Relaxed structures from a DFT study of Se on As's site at the As core of the 90° Shockley partial in GaAs (F-43m)

They can include metastable forms and reference structures, such as a clean host or a free molecule. Learned potentials proposed many of the starting structures, and made any amorphous part.

The defect in the dipole's cell (As287Ga288Se, charge +1), relaxed in r2SCAN:
576
Lattice="19.6274 -19.6999 0.0151 21.968 19.6999 -0.0305 0 0 16.0337" pbc="T T T"
Ga 22.724 -15.997 0.009
As 15.681 -13.531 0.01
As 22.624 -13.541 0.007
Ga 18.004 -12.71 0.011
As 17.971 -10.25 0.007
As 10.983 -10.249 0.021
Ga 20.292 -9.436 0.005
As 20.325 -6.977 0.005
As 27.2 -6.991 -0.001
Ga 22.642 -6.155 0.002
Ga 29.502 -6.202 0.018
Ga 8.604 -6.11 0.017
Ga 15.708 -6.14 0
As 8.506 -3.656 0.016
As 22.764 -3.694 0
As 29.559 -3.743 0.012
Ga 3.813 -2.861 0.012
Ga 18.192 -2.872 0
Ga 25.082 -2.865 -0.007
As 18.534 -0.426 0
Ga 1.105 0.417 0.021
As 35.445 2.828 0.003
As 21.141 2.868 -0.006
Ga 16.639 3.744 -0.003
Ga 23.47 3.696 -0.006
Ga 37.758 3.712 -0.013
As 30.605 6.107 0.03
As 16.705 6.182 0.005
Ga 25.926 6.969 0.006
Ga 32.943 6.962 -0.001
As 12.131 9.408 -0.014
As 19.007 9.428 0.009
As 25.948 9.432 -0.016
Ga 14.423 10.205 0.024
Ga 28.285 10.27 0.011
As 21.283 12.737 -0.004
As 28.25 12.731 -0.008
Ga 16.676 13.469 -0.013
As 23.473 16.005 -0.023
Ga 18.843 16.802 -0.022
As 3.446 -0.414 0.077
Ga 7.91 0.398 0.057
Ga 30.589 3.621 0.086
As 14.398 12.644 0.068
Ga 31.868 -3.015 0.215
Ga 13.889 0.615 0.268
As 32.427 -0.626 0.724
Ga 11.645 0.608 1.302
As 34.72 -0.614 1.742
Ga 12.185 -6.047 1.942
As 12.244 -3.566 1.851
As 28.79 -0.475 1.948
Ga 24.326 0.421 1.932
As 10.971 2.929 1.894
Ga 8.703 7.008 1.944
As 16.982 -16.816 2.011
Ga 19.288 -15.985 2.015
As 19.172 -13.533 2.012
As 26.046 -13.508 1.987
Ga 14.475 -12.742 2.016
Ga 21.478 -12.716 2.009
As 14.469 -10.261 2.009
As 21.441 -10.261 2.006
As 28.305 -10.26 1.988
Ga 30.612 -9.51 2
Ga 9.825 -9.382 2.03
Ga 16.805 -9.433 2.014
Ga 23.742 -9.435 2.006
As 30.602 -7.082 2.007
As 16.843 -6.965 2.018
As 23.769 -6.983 2.005
As 9.833 -6.893 2.016
Ga 19.18 -6.155 2.011
Ga 26.072 -6.176 2.001
As 5.024 -3.666 2.026
As 19.307 -3.694 2.016
As 26.165 -3.718 1.998
Ga 35.1 -3.033 2.008
Ga 21.643 -2.863 2.001
Ga 28.468 -2.933 2.013
Ga 14.688 -2.81 1.978
As 21.973 -0.413 1.984
Ga 17.502 0.405 2.031
Ga 39.27 0.433 1.971
As 4.239 2.871 1.998
As 17.714 2.866 2.003
As 24.638 2.872 1.987
Ga 34.157 3.577 2.008
Ga 20.018 3.682 2.003
Ga 27.013 3.664 1.997
Ga 6.494 3.752 1.959
Ga 13.212 3.817 1.968
As 27.098 6.136 2.001
As 34.103 6.077 1.995
As 13.269 6.236 2.001
As 20.106 6.153 2.003
Ga 22.431 6.874 2.003
Ga 29.447 6.947 2.041
Ga 15.57 6.981 2.01
As 15.574 9.418 2.025
Se 22.469 9.446 2.001
As 29.467 9.434 2.014
Ga 17.853 10.253 2.008
Ga 24.889 10.314 2.001
As 17.82 12.694 2.006
As 24.754 12.752 1.995
Ga 20.097 13.534 1.995
Ga 27.093 13.577 2.001
As 20.002 15.982 1.983
Ga 22.283 16.82 1.98
As 21.956 19.274 1.985
Ga 32.884 -6.302 2.115
Ga 7.35 -2.789 2.063
As 15.212 -0.4 2.059
Ga 4.648 0.424 2.064
As 31.709 2.773 2.138
As 32.85 -3.871 2.239
As 7.031 -0.338 2.202
Ga 31.033 0.399 2.454
As 11.757 -0.361 3.631
Ga 11.198 -2.749 3.912
As 38.073 -0.428 3.914
Ga 27.645 0.404 3.903
Ga 35.689 0.417 3.879
Ga 9.859 3.799 3.923
As 9.846 6.231 3.941
As 20.44 -16.824 4.017
Ga 22.733 -15.995 4.02
As 15.678 -13.542 4.015
As 22.62 -13.546 4.014
Ga 18.002 -12.719 4.014
Ga 24.911 -12.724 4.007
As 10.984 -10.259 4.026
As 17.973 -10.26 4.013
As 24.865 -10.278 4.007
Ga 27.16 -9.48 3.997
Ga 13.309 -9.385 4.005
Ga 20.293 -9.443 4.011
As 20.329 -6.985 4.01
As 27.157 -7.046 4.005
As 13.327 -6.897 3.983
Ga 29.464 -6.335 4.011
Ga 22.641 -6.157 4.007
Ga 15.685 -6.109 4.02
Ga 8.683 -5.995 4.027
As 29.458 -3.919 4.001
As 36.232 -3.765 4.032
As 22.76 -3.7 4.003
As 15.78 -3.643 4.029
As 8.703 -3.49 4.031
Ga 3.788 -2.873 4.02
Ga 18.162 -2.853 4.017
Ga 25.073 -2.878 3.998
As 3.443 -0.421 4.017
As 25.347 -0.422 3.973
Ga 1.126 0.422 3.995
Ga 14.056 0.393 4.047
Ga 20.872 0.413 4.022
As 28.15 2.829 4.025
As 14.285 2.867 3.956
As 21.154 2.869 4.005
As 35.416 2.859 3.996
As 7.575 2.996 3.988
Ga 16.578 3.677 4.003
Ga 23.484 3.691 3.995
Ga 37.755 3.701 3.978
As 16.675 6.134 4.012
As 23.605 6.167 4.016
Ga 18.972 6.949 4.02
Ga 32.945 6.948 4.008
Ga 12.134 7.014 4.003
Ga 25.941 6.98 3.999
As 12.126 9.442 4.009
As 18.995 9.404 4
As 25.972 9.452 4.016
Ga 14.432 10.195 4.039
Ga 28.315 10.311 4.009
As 21.274 12.723 3.993
As 28.31 12.791 4.001
Ga 16.677 13.487 4.023
Ga 23.579 13.544 4.011
As 23.456 15.993 3.988
Ga 18.845 16.822 3.981
As 18.524 -0.408 4.075
Ga 30.572 3.613 4.133
As 30.6 6.1 4.074
Ga 21.255 10.286 4.093
As 14.416 12.623 4.079
Ga 31.665 -3.043 4.244
Ga 8.071 0.608 4.288
As 31.153 -0.638 4.771
Ga 10.31 0.597 5.326
As 28.85 -0.622 5.763
As 34.775 -0.478 5.927
Ga 39.249 0.422 5.928
As 10.941 2.921 5.905
As 16.959 -16.824 6.016
Ga 19.273 -15.996 6.02
As 19.162 -13.542 6.021
As 26.045 -13.506 6.024
Ga 14.511 -12.7 6.019
Ga 21.471 -12.725 6.02
As 21.432 -10.269 6.018
As 28.308 -10.262 6.001
As 14.487 -10.233 6.006
Ga 30.607 -9.485 6.03
Ga 9.822 -9.388 6.029
Ga 16.82 -9.424 6.015
Ga 23.734 -9.446 6.01
As 30.6 -7.055 6.039
As 16.856 -6.965 6.009
As 23.755 -6.996 6.013
As 9.831 -6.898 6.029
Ga 19.19 -6.154 6.013
Ga 26.058 -6.205 6.011
Ga 12.18 -6.05 6.007
As 26.126 -3.757 6.011
As 5.002 -3.694 6.016
As 19.318 -3.699 6.008
As 12.231 -3.564 6.005
Ga 28.423 -3.027 5.986
Ga 21.652 -2.868 6.009
Ga 35.073 -2.941 6.019
Ga 7.311 -2.807 6.014
As 21.988 -0.419 6.018
Ga 24.304 0.436 5.997
As 4.235 2.877 6.013
As 17.693 2.86 6.012
As 24.62 2.885 6.009
Ga 13.231 3.709 5.97
Ga 20.009 3.676 6.007
Ga 26.977 3.697 6.001
Ga 34.235 3.693 6.038
Ga 6.5 3.754 6.018
As 20.117 6.139 6.016
As 13.255 6.159 5.99
As 27.079 6.161 6.016
As 34.156 6.155 6.012
Ga 8.709 6.999 5.962
Ga 15.55 6.955 6.02
Ga 22.422 6.965 6.016
Ga 29.425 6.976 6.048
As 15.572 9.398 6.037
As 22.481 9.426 6.016
As 29.457 9.453 6.023
Ga 17.86 10.225 6.02
Ga 24.79 10.274 6.017
As 17.834 12.668 6.01
As 24.756 12.725 6.006
Ga 20.108 13.534 6.01
Ga 27.075 13.556 6
As 20.005 15.989 5.988
Ga 22.286 16.831 5.992
As 21.974 19.287 5.965
Ga 32.893 -6.29 6.094
Ga 14.643 -2.782 6.056
As 6.751 -0.4 6.094
Ga 4.471 0.415 6.055
Ga 17.324 0.413 6.072
As 32.863 -3.857 6.173
As 14.932 -0.333 6.197
As 31.908 2.826 6.153
Ga 32.548 0.444 6.461
As 10.2 -0.388 7.636
Ga 10.819 -2.773 7.912
As 25.506 -0.42 7.938
Ga 27.898 0.419 7.897
Ga 35.928 0.392 7.883
Ga 9.874 3.769 7.925
As 20.432 -16.825 8.026
Ga 22.724 -15.997 8.026
As 15.681 -13.53 8.027
As 22.625 -13.54 8.023
Ga 18.004 -12.71 8.028
Ga 24.907 -12.681 8.016
As 17.971 -10.25 8.024
As 10.981 -10.249 8.038
As 24.879 -10.237 8.016
Ga 13.317 -9.413 8.014
Ga 20.291 -9.436 8.022
Ga 27.182 -9.439 8.005
As 20.325 -6.977 8.022
As 27.2 -6.991 8.016
As 13.357 -6.942 7.99
Ga 22.642 -6.155 8.019
Ga 29.502 -6.202 8.036
Ga 8.601 -6.11 8.034
Ga 15.707 -6.14 8.017
As 36.225 -3.793 8.004
As 8.506 -3.656 8.034
As 15.833 -3.685 8.011
As 22.764 -3.693 8.017
As 29.56 -3.743 8.029
Ga 3.812 -2.86 8.032
Ga 18.192 -2.872 8.017
Ga 25.082 -2.864 8.009
As 18.535 -0.427 8.017
As 38.224 -0.436 7.965
Ga 1.106 0.418 8.038
Ga 20.853 0.416 8.001
As 35.445 2.828 8.02
As 7.63 2.878 7.998
As 21.141 2.867 8.014
As 28.184 2.859 7.983
As 14.358 2.998 8.007
Ga 16.639 3.745 8.017
Ga 23.469 3.704 8.011
Ga 37.757 3.713 8.004
As 30.602 6.109 8.048
As 9.841 6.203 7.961
As 16.707 6.182 8.023
As 23.583 6.162 8.018
Ga 12.137 6.977 7.992
Ga 18.996 6.988 8.02
Ga 25.912 6.979 8.02
Ga 32.941 6.962 8.016
As 12.133 9.408 8.003
As 19.02 9.436 8.02
As 25.95 9.44 8.019
Ga 14.426 10.204 8.043
Ga 21.31 10.272 8.018
Ga 28.277 10.269 8.028
As 21.28 12.723 8.008
As 28.25 12.73 8.012
Ga 16.681 13.466 8.009
Ga 23.582 13.553 8.01
As 23.474 16.004 7.996
Ga 18.845 16.801 7.997
As 3.447 -0.413 8.094
Ga 7.91 0.399 8.074
Ga 30.586 3.623 8.102
As 14.4 12.643 8.085
Ga 31.868 -3.015 8.233
Ga 13.889 0.615 8.285
As 32.427 -0.626 8.742
Ga 11.644 0.607 9.319
As 34.721 -0.615 9.759
As 12.244 -3.567 9.868
Ga 24.325 0.425 9.949
As 10.97 2.929 9.911
As 16.982 -16.815 10.028
Ga 19.288 -15.984 10.032
As 19.172 -13.533 10.028
As 26.047 -13.507 10.004
Ga 14.474 -12.742 10.033
Ga 21.478 -12.716 10.026
As 14.467 -10.261 10.026
As 21.441 -10.261 10.023
As 28.307 -10.26 10.005
Ga 30.615 -9.51 10.017
Ga 9.821 -9.383 10.046
Ga 16.804 -9.433 10.031
Ga 23.742 -9.435 10.023
As 30.604 -7.082 10.024
As 16.842 -6.965 10.035
As 23.769 -6.982 10.022
As 9.832 -6.893 10.033
Ga 19.179 -6.155 10.028
Ga 26.072 -6.175 10.017
Ga 12.184 -6.047 9.959
As 5.027 -3.665 10.043
As 19.307 -3.694 10.033
As 26.165 -3.716 10.014
Ga 35.101 -3.034 10.024
Ga 21.643 -2.861 10.018
Ga 28.467 -2.932 10.029
Ga 14.687 -2.81 9.995
As 28.789 -0.473 9.965
As 21.973 -0.412 10.001
Ga 17.501 0.406 10.048
Ga 39.271 0.433 9.988
As 4.239 2.872 10.015
As 17.715 2.865 10.02
As 24.636 2.873 10.004
Ga 34.155 3.577 10.025
Ga 20.015 3.693 10.02
Ga 27.008 3.672 10.014
Ga 6.494 3.752 9.976
Ga 13.211 3.816 9.985
As 27.088 6.142 10.017
As 34.101 6.077 10.011
As 13.268 6.235 10.017
As 20.126 6.15 10.019
Ga 8.704 7.008 9.961
Ga 15.569 6.981 10.026
Ga 22.43 6.987 10.02
As 15.579 9.417 10.042
As 22.473 9.445 10.018
As 29.464 9.436 10.031
Ga 17.863 10.243 10.024
Ga 24.786 10.279 10.018
As 17.828 12.689 10.023
As 24.763 12.737 10.012
Ga 20.109 13.529 10.013
Ga 27.083 13.577 10.018
As 20.003 15.979 10
Ga 22.282 16.822 9.997
As 21.956 19.276 10.002
Ga 32.886 -6.303 10.132
Ga 7.35 -2.787 10.08
As 15.211 -0.401 10.076
Ga 4.65 0.425 10.082
Ga 29.438 6.949 10.058
As 7.032 -0.337 10.219
As 31.707 2.774 10.155
As 32.852 -3.872 10.256
Ga 31.032 0.4 10.47
As 11.757 -0.361 11.649
Ga 11.197 -2.749 11.929
As 38.073 -0.429 11.931
Ga 27.644 0.406 11.92
Ga 35.69 0.417 11.896
Ga 9.859 3.799 11.94
As 20.44 -16.823 12.034
Ga 22.733 -15.995 12.037
As 15.677 -13.542 12.031
As 22.62 -13.545 12.03
Ga 18.002 -12.719 12.031
Ga 24.911 -12.724 12.023
As 10.982 -10.259 12.043
As 17.973 -10.26 12.029
As 24.866 -10.277 12.024
Ga 27.16 -9.48 12.014
Ga 13.308 -9.385 12.022
Ga 20.292 -9.443 12.027
As 20.329 -6.985 12.026
As 27.157 -7.045 12.021
As 13.326 -6.897 11.999
Ga 29.464 -6.335 12.027
Ga 22.641 -6.156 12.023
Ga 15.684 -6.11 12.037
Ga 8.68 -5.995 12.043
As 29.458 -3.919 12.017
As 36.233 -3.767 12.048
As 22.76 -3.7 12.019
As 15.78 -3.644 12.046
As 8.703 -3.49 12.047
Ga 3.787 -2.872 12.034
Ga 18.162 -2.852 12.034
Ga 25.073 -2.876 12.015
As 3.443 -0.42 12.034
As 25.346 -0.421 11.99
Ga 1.127 0.424 12.011
Ga 20.871 0.415 12.038
As 28.148 2.831 12.041
As 14.284 2.867 11.972
As 21.154 2.868 12.018
As 35.415 2.859 12.012
As 7.575 2.997 12.005
Ga 16.578 3.678 12.017
Ga 23.483 3.7 12.011
Ga 37.755 3.701 11.994
As 16.677 6.135 12.027
As 9.846 6.231 11.958
As 23.597 6.164 12.014
Ga 32.943 6.948 12.025
Ga 12.135 7.014 12.019
Ga 18.972 6.958 12.017
Ga 25.926 6.991 12.018
As 12.128 9.442 12.026
As 19.008 9.411 12.022
As 25.972 9.461 12.015
Ga 21.298 10.257 12.014
Ga 28.305 10.309 12.026
As 21.271 12.71 12.015
As 28.31 12.791 12.014
Ga 16.681 13.484 12.033
Ga 23.571 13.542 12.007
As 23.456 15.992 12.002
Ga 18.846 16.82 11.996
As 18.524 -0.409 12.091
Ga 14.055 0.393 12.063
Ga 30.57 3.614 12.15
As 30.596 6.101 12.09
Ga 14.435 10.194 12.054
As 14.419 12.622 12.096
Ga 31.666 -3.043 12.259
Ga 8.072 0.609 12.305
As 31.153 -0.638 12.787
Ga 10.31 0.598 13.343
As 28.849 -0.622 13.778
As 34.775 -0.478 13.944
Ga 39.249 0.421 13.944
As 10.941 2.921 13.922
As 16.959 -16.824 14.033
Ga 19.273 -15.996 14.037
As 19.162 -13.542 14.038
As 26.045 -13.506 14.042
Ga 14.511 -12.7 14.035
Ga 21.471 -12.725 14.036
As 21.432 -10.269 14.034
As 28.308 -10.262 14.018
As 14.486 -10.233 14.022
Ga 30.607 -9.485 14.046
Ga 9.822 -9.388 14.047
Ga 16.819 -9.424 14.031
Ga 23.734 -9.446 14.026
As 16.856 -6.965 14.026
As 23.755 -6.996 14.029
As 9.831 -6.898 14.045
Ga 19.19 -6.155 14.029
Ga 26.058 -6.205 14.027
Ga 12.18 -6.05 14.024
As 26.126 -3.757 14.027
As 5.002 -3.694 14.03
As 19.318 -3.699 14.025
As 12.231 -3.564 14.022
Ga 28.423 -3.027 14.002
Ga 21.652 -2.868 14.026
Ga 35.073 -2.941 14.033
Ga 7.311 -2.807 14.03
As 21.988 -0.419 14.034
Ga 24.304 0.436 14.015
As 4.235 2.877 14.03
As 17.693 2.86 14.027
As 24.62 2.885 14.024
Ga 13.231 3.709 13.985
Ga 20.009 3.676 14.017
Ga 26.977 3.698 14.019
Ga 6.5 3.754 14.035
As 20.117 6.139 14.018
As 13.255 6.16 14.007
As 27.079 6.161 14.028
As 34.156 6.155 14.027
Ga 8.709 6.999 13.979
Ga 15.55 6.955 14.031
Ga 22.422 6.966 14.01
As 22.48 9.427 14.014
As 29.457 9.453 14.038
Ga 17.86 10.225 14.02
Ga 24.789 10.274 14.011
As 17.834 12.668 14.027
As 24.756 12.726 14.008
Ga 20.107 13.534 14.01
Ga 27.075 13.556 14.01
As 20.004 15.989 14.006
Ga 22.286 16.83 14.003
As 21.974 19.287 13.981
As 30.6 -7.055 14.055
Ga 32.893 -6.29 14.108
Ga 14.643 -2.782 14.073
As 6.751 -0.4 14.111
Ga 4.471 0.415 14.071
Ga 17.324 0.413 14.087
Ga 34.235 3.693 14.054
Ga 29.425 6.976 14.066
As 15.572 9.398 14.056
As 32.863 -3.857 14.189
As 14.932 -0.333 14.214
As 31.908 2.826 14.169
Ga 32.548 0.444 14.477
As 10.2 -0.388 15.653
Ga 10.819 -2.773 15.929
Ga 27.899 0.416 15.914
Ga 35.928 0.393 15.899
Ga 9.874 3.768 15.942
Ga 21.266 10.301 15.94
As 20.432 -16.826 16.043
Ga 24.907 -12.681 16.033
As 24.879 -10.238 16.033
Ga 13.319 -9.413 16.031
Ga 27.182 -9.44 16.021
As 13.358 -6.942 16.007
As 36.223 -3.792 16.021
As 15.833 -3.685 16.028
As 25.507 -0.421 15.955
As 38.224 -0.435 15.982
Ga 20.854 0.414 16.017
As 7.631 2.878 16.015
As 28.187 2.857 15.999
As 14.359 2.998 16.023
As 9.84 6.202 15.978
As 23.591 6.166 16.016
Ga 12.137 6.977 16.008
Ga 18.995 6.979 16.016
Ga 23.59 13.556 16.007
